Formula, System, Theory, Remark, Result
the gas-phase dissociation AlCpH2⁻ (rearranged) → AlH2⁻ + Cp, -, ωB97M-V//ωB97X-D3(BJ), not checked against measurements; the ion is at best metastable, dissociation energy at 0 K 2.39 eV
an O vacancy near the interface of amorphous HfO2 on amorphous InGaZnO4, "1.0 Å into the amorphous InGaZnO4 from interface 1, total charge 0, reaction: the O vacancy + H2 → 2 H on its cations", r2SCAN+rVV10, one path at one site in one model; an end point may not be fully relaxed; not checked against measurements, forward barrier 0.95 eV; reverse barrier 0.51 eV; reaction energy (final less initial state) 0.43 eV
amorphous InGaZnO4 (cooled at 270 K/ps), "O atom (bonded to 2 Ga and 1 Zn at 1.78 to 2.09 Å), defect-free, quenched sample 1", LAK on r2SCAN geometries, such values missed their lab check; a learned potential made the glass, quadrupole coupling C_Q of ¹⁷O 4.42 MHz
gas-phase reaction Si(NHiPr)(NMe2)3 → Si(NH2)(NMe2)3 + propene, -, transition-state theory on CCSD(T)//PBE0-D3(BJ), not checked against measurements, log10 of the high-pressure rate constant in s⁻¹ (200 °C) -19.3; log10 of the high-pressure rate constant in s⁻¹ (300 °C) -13.6; log10 of the high-pressure rate constant in s⁻¹ (400 °C) -9.6
amorphous InGaZnO_x (In/Ga/Zn molar ratio 2/2/1), "O atom (bonded to 2 In and 1 Ga at 1.87 to 2.16 Å), quenched sample no. 1, free of defects", HSE06 on r2SCAN geometries, such values missed their lab check; a learned potential made the glass, quadrupole coupling C_Q of ¹⁷O 5.37 MHz
the gas-phase dissociation HCS → CS + H, -, r2SCAN-D4//ωB97X-D3(BJ), not checked against measurements, bond dissociation energy at 0 K 2.41 eV
O vacancy near the interface of SiO2 on polar GaN surfaces, "1.8 Å into the amorphous SiO2 from interface 2, the N face, (000-1), of GaN against SiO2, at a site bonded to 1 Ga + 1 Si, Fermi level at the VBM of GaN, against O2 molecules", HISS, one site in one model; not checked against measurements, formation energy (charge 0) 4.28 eV
wurtzite GaN, "Sb incorporated on the Ga sublattice, charge state +2, free-carrier scattering neglected, defect concentration 1 × 10²⁰ cm⁻³, directionally averaged", PBEsol (partly with r2SCAN force constants) + T-matrix and Boltzmann transport, the same calculation in r2SCAN missed its lab check on dopants that give free carriers, lattice thermal conductivity at 300 K (with only the defect's mass change) 155 W/(m K)